DFT results

Task: estimate the harmonic transition-state theory on RPBE//rev-vdW-DF2 result for the reaction Ru(CH2CHCHCH2)(PhEt)* + O* → Ru(cyclo[C(CHCH3)CHCHCHCHCH])(CH2CHCHCH2)* + OH* on Ru(10-11) (PhEt: ethylbenzene) (remark: a bond is so stretched that an adsorbate may be little more than its pieces; the barrier may be far too high, as the path may not begin at the reactant's lowest pose).
Answer: log10 kb (s⁻¹ per site, unit coverages) at 300 °C 1.0

Q: What does DFT-LDA give for the SnS-type GeS monolayer (at +2% strain along the zigzag axis with the other axis held, in a form with the polar displacement turned along the zigzag axis, on the polar form's lattice) (remark: not checked against measurements)?
A: The total energy with respect to the polar structure is 59.14 meV per 4-atom cell.

Q: What does r2SCAN meta-GGA give for an O atom (bonded to 1 In, 1 Ga and 1 Zn; 2.74 Å from the defect) at interstitial H (charge -1; as H on metal; nearest metals Zn at 1.6 Å, In at 2.0 Å, Ga at 2.9 Å, Ga at 3.1 Å and In at 3.3 Å) in amorphous InGaZnO4 of low density (5.24 g/cm³) (remark: not checked against measurements; a learned potential made the glass; usually not the lowest form at this charge; without the cell's charged background, about 0.2 eV higher per unit of positive charge; with the core hole its sign may differ)?
A: The ΔEB(O 1s, initial state) with respect to the pristine-film O average is 0.10 eV and the initial-state O 1s core-level shift (CLS) from the same atom's binding energy in the pristine structure is -0.19 eV.

Q: What does RPBE//rev-vdW-DF2 give for the reaction SiH* → H* + Si* on Si-terminated Mo5Si3(110) (remark: not checked against measurements)?
A: The ΔEr (each adsorbed species calculated separately) is -0.04 eV.